DFT results

pristine Pd(111), surface Pd atom (bonded to 9 Pd, and to O of the adsorbate; 0.1 Å above the adsorbate-free surface's top heavy atom) beside intact adsorbed acetic acid, 0.95 nm⁻² coverage by PBEsol ΔSCF on r²SCAN+rVV10 geometries → Pd 3d5/2 core-level binding energy relative to EF (calibrated against one experimental peak) 335.07 eV, ΔEB(Pd 3d5/2) relative to the substrate line -0.02 eV